Computed values

Q: What does HSE give for interstitial H atom in the vicinity of the a-ZrO2/a-Al2O3 interface (site in a-Al2O3 at 0.6 Å from interface no. 1, bound to 1 O in the +1 state and to 2 Zr in the -1 state) (remark: one site in one model; one charge is only metastable; this method missed its lab check; includes rebonding)?
A: The vertical trap level ET − EV(a-ZrO2) for charge 0 → +1 is 1.08 eV, the structural relaxation energy after vertical charging, q = 0 to q = +1 is 4.31 eV and the mass-weighted displacement ΔQ between charge states +1 and 0 is 3.5 amu^½ Å.